Calculated properties

crystal	space group	system	method	bond length d of the most stretched Ta–Ta pair at a shear strain of 0% [Å]	bond length d of the most stretched Ta–Ta pair at a shear strain of 1.4% [Å]	bond length d of the most stretched Ta–Ta pair at a shear strain of 3.5% [Å]	bond length d of the most stretched Ta–Ta pair at a shear strain of 7% [Å]	bond length d of the most stretched Ta–Ta pair at a shear strain of 10.5% [Å]	bond length d of the most stretched Ta–Ta pair at a shear strain of 14% [Å]
tantalum metal	Im-3m	pure shear stress on the (001) plane in the [100] direction	DFT-r2SCAN	2.860	2.874	2.894	2.930	2.966	3.004